Relaxed structures from a DFT study of these cases:
- an O vacancy with added F near the interface of monoclinic HfO2(001) on amorphous SiO2
- an O vacancy near the interface of monoclinic HfO2(001) on amorphous SiO2

They can include metastable forms and reference structures, such as a clean host or a free molecule. Learned potentials proposed many of the starting structures, and made any amorphous part.

A periodic cell (FHf50O177Si39, net moment 1 μB), relaxed in r2SCAN:
267
Lattice="11.4649 0 0 0.1224 11.5557 0 0 0 26.6217" pbc="T T T"
O 0.495 4.136 0.003
O 10.24 1.944 0.148
O 7.835 8.861 0.051
O 3.817 11.041 0.065
O 1.199 6.736 0.165
O 6.185 4.245 0.326
O 9.652 5.351 0.494
O 0.615 9.331 0.523
O 5.377 7.145 0.585
O 7.385 0.188 0.664
F 2.841 2.604 0.832
Hf 3.498 6.708 0.811
Hf 0.814 2.15 1.015
Hf 9.993 9.055 1.001
Hf 5.5 0.014 1.101
Hf 7.824 4.49 1.244
Hf 9.078 0.79 1.41
Hf 4.789 3.312 1.463
Hf 2.464 10.085 1.48
Hf 0.144 5.549 1.561
Hf 6.788 7.946 1.615
O 1.303 0.306 1.722
O 8.254 2.671 1.867
O 3.746 5.009 1.896
O 5.911 9.711 1.91
O 10.647 7.368 1.976
O 7.743 6.178 2.418
O 10.144 10.704 2.401
O 5.524 1.515 2.47
O 0.942 3.781 2.496
O 3.305 8.401 2.502
O 10.868 1.728 2.679
O 8.604 8.677 2.685
O 3.976 11.049 2.716
O 1.684 6.297 2.787
O 6.334 4.04 2.857
O 10.309 5.104 3.183
O 1.308 9.767 3.241
O 8.129 0.554 3.323
O 3.635 2.912 3.332
O 5.858 7.554 3.441
Hf 0.247 0.021 3.611
Hf 2.622 4.649 3.708
Hf 9.512 6.978 3.676
Hf 4.854 9.342 3.734
Hf 7.194 2.329 3.759
Hf 3.975 1.096 4.105
Hf 10.924 3.339 4.092
Hf 1.787 7.953 4.087
Hf 8.684 10.294 4.101
Hf 6.317 5.704 4.184
O 1.963 0.797 4.409
O 8.915 3.045 4.509
O 4.34 5.38 4.536
O 11.241 7.573 4.534
O 6.662 10.012 4.47
O 10.576 10.566 5.023
O 5.885 1.323 5.087
O 1.334 3.627 5.093
O 8.234 5.943 5.094
O 3.658 8.246 5.129
O 11.168 1.478 5.314
O 4.377 10.724 5.335
O 6.647 3.782 5.411
O 2.07 6.083 5.402
O 8.969 8.396 5.357
O 10.535 4.405 5.92
O 1.38 8.974 5.897
O 8.297 11.287 5.937
O 3.609 2.031 5.972
O 5.972 6.623 6.052
Hf 1.59 1.745 6.299
Hf 8.536 4.068 6.346
Hf 10.873 8.626 6.327
Hf 6.29 10.965 6.303
Hf 3.938 6.357 6.382
Hf 9.924 0.421 6.695
Hf 3.116 9.655 6.732
Hf 5.352 2.759 6.751
Hf 0.786 5.069 6.779
Hf 7.724 7.356 6.784
O 2.14 11.442 7.032
O 8.994 2.243 7.13
O 6.738 9.13 7.108
O 4.399 4.545 7.164
O 11.334 6.865 7.225
O 10.899 10.282 7.629
O 6.236 1.047 7.681
O 1.67 3.36 7.715
O 8.599 5.664 7.758
O 4.02 7.969 7.759
O 0.115 1.299 7.944
O 4.795 10.528 7.927
O 7.045 3.631 8.01
O 2.463 5.925 8.041
O 9.369 8.201 8.029
O 8.853 0.089 8.52
O 2.015 9.3 8.499
O 4.315 2.447 8.574
O 11.16 4.709 8.612
O 6.686 7.037 8.685
Hf 7.934 1.875 8.914
Hf 5.684 8.811 8.941
Hf 1.103 11.116 8.874
Hf 3.34 4.218 8.988
Hf 10.244 6.522 9.068
Hf 4.724 0.599 9.296
Hf 0.177 2.903 9.377
Hf 7.116 5.21 9.441
Hf 9.394 9.838 9.354
Hf 2.509 7.562 9.453
O 2.721 0.261 9.663
O 7.407 9.541 9.73
O 9.656 2.442 9.876
O 5.112 4.897 9.877
O 0.544 7.103 9.916
O 11.274 10.129 10.197
O 6.612 0.842 10.266
O 2.039 3.178 10.31
O 8.98 5.378 10.395
O 4.445 7.737 10.393
O 0.475 0.995 10.546
O 5.15 10.236 10.513
O 7.349 3.296 10.55
O 2.844 5.606 10.646
O 9.701 7.917 10.731
O 4.334 1.61 11.089
O 2.124 8.842 11.105
O 8.985 10.959 11.14
O 11.269 3.879 11.261
Hf 2.328 1.212 11.534
O 6.73 6.121 11.533
Hf 9.228 3.63 11.599
Hf 4.724 5.924 11.644
Hf 7.074 10.467 11.608
Hf 0.125 8.251 11.708
Hf 6.146 2.198 11.809
Hf 10.77 11.538 11.835
Hf 3.867 9.468 11.901
Hf 1.571 4.593 12.043
Hf 8.419 7.036 12.397
O 7.54 8.768 12.383
O 3.031 11.141 12.353
O 5.02 3.856 12.507
O 1.472 6.882 12.577
O 11.026 9.836 12.706
O 9.656 1.657 12.801
O 7.226 0.667 12.888
O 2.553 2.89 12.857
O 4.016 7.72 13.012
O 7.625 3.072 13.066
O 9.363 4.947 13.096
O 5.463 10.507 13.094
O 0.715 0.671 13.152
O 10.491 7.083 13.187
O 3.297 5.4 13.289
O 4.793 1.594 13.626
Si 4.009 3.099 13.562
Si 2.722 6.894 13.601
Si 8.268 1.702 13.657
O 0.488 4.785 13.665
Si 10.6 5.591 13.945
Si 5.039 0.042 14.255
O 1.611 9.841 14.278
O 8.052 6.932 14.374
Si 0.847 11.309 14.475
O 10.79 11.048 15.034
O 3.889 3.512 15.077
O 2.297 7.418 15.078
O 3.931 11.047 15.105
O 8.222 1.661 15.282
O 6.156 0.226 15.396
O 10.412 5.4 15.543
Si 1.604 8.813 15.546
O 8.944 9.13 15.517
O 1.527 0.425 15.738
Si 8.214 7.683 15.776
O 11.513 8.664 15.944
Si 10.333 9.796 15.975
Si 6.906 1.37 16.24
Si 2.907 11.134 16.338
O 6.02 2.732 16.423
Si 4.63 3.58 16.5
O 6.771 7.868 16.462
O 2.435 9.608 16.705
O 4.804 5.158 16.791
O 9.04 6.931 16.983
Si 10.255 5.875 17.078
O 10.187 10.365 17.463
O 3.434 0.323 17.607
O 3.578 2.969 17.551
O 0.148 6.596 17.583
O 7.206 0.768 17.709
O 4.565 7.698 17.682
Si 6.077 8.298 17.842
Si 4.19 6.135 17.937
O 6.308 9.886 17.947
O 2.606 5.974 18.085
O 10.009 4.698 18.208
Si 3.121 1.699 18.421
O 1.54 1.731 18.724
Si 7.038 11.087 18.748
Si 1.206 6.363 18.773
Si 10.067 10.59 19.042
O 4.912 5.637 19.294
O 6.61 7.652 19.251
O 10.773 0.36 19.426
O 8.481 10.698 19.393
Si 10.702 4.38 19.674
O 0.652 5.17 19.714
O 1.366 7.699 19.652
Si 0.392 1.475 19.844
O 4.02 1.753 19.751
O 10.752 9.352 19.836
O 5.984 11.428 19.919
O 11 2.828 19.965
Si 6.087 6.377 20.11
O 7.325 5.38 20.342
O 1.792 10.134 20.434
Si 0.715 8.914 20.469
Si 4.833 0.787 20.758
O 9.777 4.865 20.912
O 1.176 1.014 21.208
O 3.783 11.508 21.547
Si 8.309 4.949 21.551
O 5.41 6.736 21.556
Si 2.174 11.237 21.573
O 5.809 1.633 21.717
O 0.476 8.512 22.026
O 5.302 4.12 22.071
O 7.807 3.509 22.156
Si 6.319 2.936 22.512
Si 5.016 5.601 22.652
O 8.243 6.128 22.689
O 1.697 10.603 23.008
O 3.518 5.604 23.192
Si 0.674 9.367 23.383
O 10.724 9.898 23.925
O 5.963 5.811 23.951
Si 7.365 6.578 23.984
O 6.231 2.535 24.088
O 1.558 4.468 24.224
O 7.092 8.163 24.162
O 9.966 0.78 24.349
O 4.375 0.647 24.394
O 10.745 3.183 24.453
Si 3.109 4.741 24.518
O 8.225 10.439 24.493
O 1.238 8.416 24.563
O 3.83 3.285 24.658
O 10.774 5.709 24.745
Si 9.754 10.829 24.805
Si 4.899 2.107 24.929
Si 0.191 4.388 25.02
Si 4.312 10.755 25.122
Si 10.856 1.78 25.232
Si 7.253 9.381 25.22
O 8.151 6.092 25.314
O 5.827 10.148 25.506
O 0.904 1.478 25.697
O 3.43 5.596 25.825
Si 9.692 6.306 25.769
O 10.11 7.826 26.009
Si 1.322 8.223 26.156
O 9.932 10.779 26.425
O 5.153 1.848 26.523
O 2.874 8.589 26.575

A periodic cell (FHf50O177Si39, net moment 1 μB), relaxed in r2SCAN:
267
Lattice="11.4649 0 0 0.1224 11.5557 0 0 0 26.6217" pbc="T T T"
O 0.541 4.075 0.019
O 10.524 1.806 0.075
O 2.889 8.633 0.059
O 7.942 8.876 0.117
O 3.44 11.343 0.108
O 1.172 6.734 0.178
O 6.162 4.185 0.295
O 9.665 5.303 0.549
O 0.602 9.321 0.496
O 7.432 0.298 0.613
O 5.474 7.066 0.707
Hf 5.644 11.453 0.716
F 2.814 2.54 0.824
Hf 3.576 6.784 0.925
Hf 10.005 9.028 0.976
Hf 0.816 2.205 1.19
Hf 7.779 4.512 1.23
Hf 9.12 0.8 1.379
Hf 4.789 3.242 1.438
Hf 0.158 5.579 1.572
Hf 2.425 10.092 1.551
Hf 6.836 8.009 1.672
O 1.222 0.318 1.77
O 8.332 2.705 1.795
O 3.684 4.953 1.814
O 5.877 9.749 1.896
O 10.651 7.362 1.993
O 5.509 1.466 2.385
O 10.147 10.707 2.382
O 0.944 3.773 2.527
O 7.761 6.183 2.453
O 3.306 8.371 2.556
O 10.845 1.763 2.706
O 8.635 8.681 2.72
O 6.336 4.036 2.825
O 1.687 6.288 2.814
O 3.888 10.993 2.752
O 10.354 5.125 3.228
O 8.165 0.57 3.278
O 3.629 2.9 3.317
O 1.263 9.748 3.271
O 5.896 7.589 3.485
Hf 0.228 0.019 3.644
Hf 7.171 2.302 3.696
Hf 2.643 4.641 3.708
Hf 9.518 6.979 3.703
Hf 4.855 9.366 3.741
Hf 3.998 1.069 4.045
Hf 10.891 3.363 4.139
Hf 1.79 7.941 4.125
Hf 8.687 10.312 4.093
Hf 6.337 5.707 4.178
O 1.957 0.807 4.396
O 8.884 3.047 4.499
O 4.345 5.414 4.495
O 6.674 10.036 4.459
O 11.246 7.567 4.56
O 5.894 1.323 5.047
O 10.567 10.56 5.036
O 1.331 3.641 5.101
O 8.242 5.939 5.111
O 3.665 8.259 5.154
O 11.165 1.475 5.323
O 4.389 10.735 5.342
O 6.624 3.789 5.388
O 2.08 6.087 5.415
O 8.969 8.396 5.373
O 3.617 2.021 5.939
O 1.38 8.974 5.92
O 8.298 11.307 5.924
O 10.521 4.389 5.954
O 5.979 6.606 6.058
Hf 1.608 1.742 6.286
Hf 8.505 4.062 6.344
Hf 10.87 8.623 6.342
Hf 6.298 10.967 6.299
Hf 3.947 6.363 6.383
Hf 9.923 0.423 6.705
Hf 5.34 2.756 6.724
Hf 3.124 9.658 6.742
Hf 0.791 5.067 6.788
Hf 7.724 7.354 6.79
O 2.142 11.444 7.032
O 8.986 2.241 7.128
O 4.382 4.537 7.142
O 6.737 9.131 7.105
O 11.332 6.859 7.234
O 10.896 10.282 7.639
O 6.23 1.051 7.663
O 1.672 3.355 7.713
O 8.594 5.657 7.767
O 4.022 7.963 7.768
O 0.115 1.296 7.946
O 4.796 10.525 7.93
O 7.035 3.631 7.997
O 2.462 5.923 8.045
O 9.369 8.197 8.038
O 8.842 0.084 8.518
O 2.022 9.302 8.509
O 4.309 2.442 8.558
O 11.17 4.709 8.624
O 6.684 7.038 8.688
Hf 7.926 1.875 8.905
Hf 5.681 8.81 8.944
Hf 1.1 11.115 8.875
Hf 3.336 4.212 8.982
Hf 10.244 6.515 9.074
Hf 4.719 0.6 9.288
Hf 0.177 2.896 9.374
Hf 7.115 5.209 9.437
Hf 9.393 9.837 9.357
Hf 2.506 7.558 9.458
O 2.719 0.258 9.663
O 7.406 9.535 9.731
O 9.652 2.438 9.869
O 5.108 4.898 9.864
O 0.542 7.103 9.923
O 11.272 10.127 10.202
O 6.607 0.838 10.255
O 2.039 3.174 10.308
O 8.978 5.374 10.398
O 4.442 7.734 10.397
O 0.473 0.991 10.546
O 7.344 3.291 10.539
O 5.148 10.231 10.514
O 2.841 5.6 10.645
O 9.701 7.91 10.739
O 4.331 1.608 11.082
O 2.12 8.838 11.114
O 8.981 10.955 11.14
O 11.266 3.867 11.265
Hf 2.326 1.207 11.532
O 6.727 6.114 11.527
Hf 9.226 3.622 11.592
Hf 4.72 5.918 11.637
Hf 7.071 10.457 11.608
Hf 0.122 8.244 11.718
Hf 6.144 2.191 11.798
Hf 10.766 11.533 11.833
Hf 3.865 9.463 11.903
Hf 1.564 4.589 12.044
Hf 8.42 7.026 12.39
O 7.538 8.759 12.382
O 3.031 11.138 12.355
O 5.017 3.849 12.491
O 1.47 6.872 12.577
O 11.015 9.831 12.712
O 9.651 1.652 12.798
O 7.221 0.662 12.882
O 2.548 2.884 12.855
O 4.014 7.714 13.014
O 7.619 3.068 13.056
O 9.361 4.937 13.088
O 5.463 10.499 13.091
O 0.707 0.658 13.152
O 10.49 7.071 13.198
O 3.297 5.392 13.282
O 4.786 1.588 13.62
Si 4.008 3.095 13.55
Si 2.722 6.883 13.6
Si 8.262 1.698 13.65
O 0.485 4.779 13.673
Si 10.591 5.575 13.952
Si 5.035 0.036 14.249
O 1.602 9.82 14.274
O 8.06 6.917 14.368
Si 0.839 11.29 14.47
O 10.789 11.034 15.049
O 3.9 3.525 15.059
O 2.294 7.399 15.078
O 3.931 11.026 15.097
O 8.214 1.663 15.275
O 6.151 0.225 15.391
O 10.375 5.354 15.547
Si 1.598 8.793 15.543
O 8.942 9.126 15.508
O 1.526 0.409 15.725
Si 8.221 7.675 15.765
O 11.509 8.644 15.949
Si 10.331 9.779 15.982
Si 6.9 1.369 16.233
Si 2.902 11.114 16.324
O 6.009 2.725 16.426
O 6.77 7.856 16.435
Si 4.62 3.575 16.491
O 2.432 9.59 16.698
O 4.803 5.147 16.801
O 9.058 6.94 16.976
Si 10.248 5.854 17.078
O 3.542 2.959 17.513
O 0.183 6.524 17.538
O 10.183 10.324 17.48
O 3.415 0.31 17.594
O 7.21 0.768 17.701
O 4.572 7.689 17.685
Si 6.082 8.302 17.811
O 6.298 9.893 17.901
Si 4.213 6.124 17.957
O 2.634 5.938 18.145
O 9.971 4.724 18.254
Si 3.075 1.694 18.381
O 1.492 1.725 18.676
Si 7.021 11.083 18.726
Si 1.207 6.338 18.765
Si 10.044 10.578 19.053
O 6.658 7.676 19.21
O 4.982 5.645 19.295
O 10.734 0.365 19.417
O 8.454 10.683 19.388
O 1.341 7.71 19.59
O 3.96 1.751 19.717
Si 10.674 4.392 19.712
O 0.624 5.187 19.741
Si 0.362 1.477 19.816
O 10.732 9.362 19.882
O 5.944 11.419 19.879
O 10.983 2.834 19.963
Si 6.143 6.423 20.097
O 7.38 5.443 20.387
O 1.79 10.124 20.395
Si 0.715 8.901 20.452
Si 4.802 0.796 20.705
O 9.777 4.838 20.991
O 1.166 1.011 21.169
O 5.463 6.823 21.526
Si 2.164 11.233 21.525
O 3.77 11.52 21.528
O 5.792 1.7 21.59
Si 8.31 4.988 21.63
O 5.216 4.194 22.018
O 0.543 8.452 22.007
O 7.723 3.569 22.222
Si 6.211 2.988 22.453
Si 5.019 5.694 22.602
O 8.266 6.16 22.779
O 1.651 10.601 22.955
O 3.518 5.807 23.119
Si 0.713 9.3 23.373
O 5.956 5.821 23.918
O 10.738 9.759 23.923
O 5.989 2.496 23.986
Si 7.347 6.599 24.064
O 10.177 0.659 24.296
O 1.586 4.799 24.29
O 7.077 8.171 24.295
O 3.623 1.155 24.431
O 11.211 2.976 24.384
Si 3.134 5.114 24.541
O 8.261 10.422 24.49
O 1.331 8.398 24.566
O 10.604 5.468 24.748
Si 9.8 10.744 24.782
Si 4.68 2.316 24.918
O 3.876 3.707 24.88
Si 0.269 4.361 25.04
Si 11.119 1.596 25.173
Si 2.613 0.223 25.311
Si 7.25 9.441 25.311
O 8.085 6.047 25.411
O 1.198 1.147 25.638
O 3.464 6.088 25.737
O 5.923 10.237 25.735
Si 9.655 6.222 25.803
O 10.132 7.728 26.002
Si 1.38 8.218 26.172
O 5.093 1.849 26.424
O 9.972 10.757 26.399

A periodic cell (FHf50O177Si39, charge -1), relaxed in r2SCAN:
267
Lattice="11.4649 0 0 0.1224 11.5557 0 0 0 26.6217" pbc="T T T"
O 10.246 1.927 0.126
O 1.164 6.694 0.13
O 7.894 8.867 0.089
O 3.774 11.007 0.059
O 6.191 4.237 0.322
O 9.65 5.34 0.485
O 0.62 9.31 0.505
O 5.412 7.121 0.585
O 7.408 0.211 0.655
F 2.837 2.598 0.824
Hf 3.533 6.688 0.793
Hf 0.821 2.131 0.998
Hf 10.005 9.045 0.987
Hf 5.599 11.503 0.968
Hf 7.827 4.481 1.237
Hf 9.084 0.779 1.393
Hf 4.799 3.271 1.447
Hf 2.498 10.081 1.421
Hf 0.148 5.535 1.542
Hf 6.81 7.943 1.619
O 1.292 0.286 1.708
O 8.271 2.667 1.863
O 3.75 4.987 1.89
O 5.934 9.7 1.923
O 10.647 7.349 1.969
O 5.527 1.481 2.437
O 7.754 6.164 2.422
O 10.149 10.687 2.394
O 0.948 3.771 2.483
O 3.328 8.387 2.5
O 10.878 1.719 2.67
O 8.619 8.659 2.701
O 3.976 11.023 2.71
O 6.339 4.027 2.85
O 1.684 6.288 2.776
O 10.313 5.087 3.177
O 1.314 9.75 3.237
O 8.149 0.544 3.324
O 3.637 2.893 3.323
O 5.871 7.54 3.443
Hf 0.385 11.552 3.585
Hf 7.191 2.303 3.728
Hf 2.629 4.635 3.682
Hf 9.523 6.961 3.667
Hf 4.859 9.332 3.714
Hf 3.995 1.071 4.063
Hf 10.925 3.321 4.071
Hf 1.799 7.95 4.06
Hf 8.692 10.283 4.088
Hf 6.324 5.689 4.169
O 1.972 0.785 4.395
O 8.913 3.029 4.501
O 4.345 5.368 4.528
O 11.249 7.562 4.528
O 6.674 9.994 4.475
O 10.582 10.548 5.019
O 5.891 1.302 5.073
O 1.334 3.611 5.081
O 8.236 5.926 5.092
O 3.664 8.23 5.126
O 11.173 1.462 5.306
O 4.383 10.708 5.328
O 6.645 3.763 5.401
O 2.074 6.064 5.393
O 8.976 8.378 5.362
O 10.537 4.392 5.913
O 1.389 8.961 5.892
O 8.305 11.275 5.936
O 3.618 2.015 5.955
O 5.978 6.608 6.049
Hf 1.603 1.732 6.27
Hf 8.537 4.053 6.323
Hf 10.883 8.616 6.311
Hf 6.297 10.952 6.286
Hf 3.941 6.347 6.363
Hf 9.934 0.408 6.677
Hf 5.351 2.744 6.728
Hf 3.123 9.642 6.714
Hf 0.79 5.055 6.756
Hf 7.729 7.343 6.769
O 2.144 11.43 7.024
O 9.001 2.231 7.125
O 6.744 9.119 7.108
O 4.4 4.532 7.155
O 11.335 6.851 7.217
O 10.904 10.273 7.624
O 6.24 1.041 7.672
O 1.675 3.352 7.703
O 8.602 5.654 7.752
O 4.024 7.96 7.755
O 0.121 1.29 7.936
O 4.8 10.52 7.921
O 7.05 3.622 8
O 2.466 5.918 8.034
O 9.374 8.191 8.03
O 8.858 0.08 8.515
O 2.02 9.291 8.493
O 4.316 2.436 8.564
O 11.164 4.698 8.605
O 6.688 7.027 8.683
Hf 7.938 1.866 8.895
Hf 5.689 8.802 8.928
Hf 1.107 11.106 8.858
Hf 3.341 4.209 8.969
Hf 10.249 6.51 9.052
Hf 4.729 0.591 9.28
Hf 9.397 9.831 9.34
Hf 0.181 2.892 9.358
Hf 7.122 5.198 9.419
Hf 2.512 7.553 9.436
O 2.726 0.251 9.657
O 7.411 9.532 9.729
O 9.66 2.434 9.871
O 5.115 4.892 9.867
O 0.545 7.1 9.908
O 11.274 10.119 10.191
O 6.614 0.833 10.258
O 2.04 3.169 10.3
O 8.98 5.368 10.386
O 4.444 7.728 10.387
O 0.478 0.985 10.536
O 7.351 3.288 10.538
O 5.154 10.227 10.507
O 2.843 5.595 10.636
O 9.702 7.904 10.734
O 4.338 1.603 11.081
O 2.124 8.84 11.097
O 8.987 10.952 11.136
O 11.271 3.874 11.254
Hf 2.331 1.207 11.518
O 6.732 6.12 11.534
Hf 9.231 3.628 11.583
Hf 4.727 5.921 11.626
Hf 7.075 10.461 11.599
Hf 0.125 8.248 11.696
Hf 6.149 2.193 11.793
Hf 10.771 11.533 11.822
Hf 3.864 9.466 11.889
Hf 1.57 4.588 12.029
Hf 8.421 7.034 12.39
O 7.544 8.767 12.385
O 3.033 11.14 12.351
O 5.022 3.852 12.492
O 1.471 6.879 12.565
O 11.032 9.834 12.702
O 9.657 1.651 12.795
O 2.555 2.888 12.846
O 7.225 0.664 12.88
O 4.013 7.728 13.01
O 0.714 0.671 13.144
O 7.626 3.07 13.053
O 9.366 4.945 13.086
O 5.462 10.504 13.091
O 10.493 7.082 13.192
O 3.3 5.403 13.276
Si 4.011 3.097 13.546
O 4.794 1.594 13.619
Si 8.268 1.7 13.646
Si 2.721 6.894 13.589
O 0.492 4.785 13.66
Si 10.601 5.587 13.939
Si 5.037 0.042 14.247
O 1.61 9.843 14.273
O 8.051 6.935 14.374
Si 0.844 11.309 14.466
O 10.788 11.052 15.029
O 3.894 3.524 15.058
O 2.289 7.417 15.067
O 3.928 11.058 15.105
O 8.218 1.664 15.272
O 6.155 0.228 15.389
O 10.403 5.387 15.539
Si 1.602 8.814 15.539
O 8.944 9.141 15.509
O 1.52 0.425 15.732
Si 8.217 7.692 15.771
O 11.512 8.674 15.946
Si 10.332 9.805 15.974
Si 6.902 1.376 16.23
Si 2.901 11.138 16.335
O 6.017 2.739 16.408
Si 4.625 3.587 16.485
O 6.78 7.882 16.469
O 2.437 9.608 16.696
O 4.799 5.163 16.783
O 9.054 6.947 16.973
Si 10.259 5.88 17.07
O 3.566 2.972 17.524
O 10.181 10.373 17.462
O 3.414 0.328 17.61
O 0.167 6.586 17.553
O 7.199 0.781 17.702
O 4.569 7.704 17.674
Si 6.076 8.314 17.845
Si 4.197 6.141 17.937
O 6.298 9.904 17.945
O 2.614 5.979 18.1
O 9.999 4.728 18.222
Si 3.109 1.714 18.414
O 1.527 1.766 18.71
Si 7.026 11.107 18.75
Si 1.208 6.384 18.765
Si 10.061 10.616 19.04
O 4.932 5.644 19.285
O 6.602 7.677 19.258
O 10.758 0.4 19.402
O 8.473 10.719 19.387
O 1.358 7.74 19.609
O 4.019 1.783 19.733
Si 10.689 4.419 19.694
O 0.639 5.212 19.724
Si 0.381 1.509 19.834
O 10.75 9.389 19.844
O 5.971 11.455 19.915
O 10.991 2.864 19.967
Si 6.083 6.401 20.122
O 7.332 5.423 20.36
O 1.791 10.166 20.416
Si 0.721 8.942 20.461
Si 4.823 0.822 20.759
O 9.771 4.906 20.935
O 1.165 1.047 21.189
O 3.762 11.553 21.531
Si 8.302 4.997 21.586
O 5.383 6.763 21.552
Si 2.157 11.266 21.57
O 5.811 1.679 21.692
O 0.501 8.505 22.007
O 5.312 4.159 22.067
O 7.806 3.552 22.178
Si 6.315 2.967 22.524
Si 5.002 5.632 22.66
O 8.218 6.186 22.712
O 1.62 10.643 22.976
O 3.501 5.6 23.186
Si 0.678 9.36 23.376
O 10.708 9.852 23.908
O 5.941 5.856 23.957
Si 7.338 6.634 24.019
O 6.218 2.554 24.087
O 1.546 4.474 24.216
O 7.052 8.207 24.239
O 10.003 0.75 24.323
O 4.387 0.626 24.403
O 10.753 3.158 24.428
Si 3.103 4.722 24.508
O 1.235 8.399 24.549
O 8.235 10.442 24.501
O 3.817 3.269 24.634
O 10.738 5.677 24.72
Si 9.769 10.808 24.795
Si 4.879 2.069 24.91
Si 4.205 10.597 24.95
Si 0.179 4.373 25.007
Si 10.87 1.76 25.215
O 8.134 6.11 25.329
Si 7.244 9.442 25.289
O 0.918 1.47 25.685
O 5.888 10.251 25.681
O 3.435 5.573 25.816
Si 9.686 6.298 25.761
O 10.131 7.809 25.997
Si 1.314 8.189 26.142
O 9.962 10.769 26.414
O 5.147 1.857 26.514
O 0.48 4.114 26.61
O 2.86 8.517 26.595
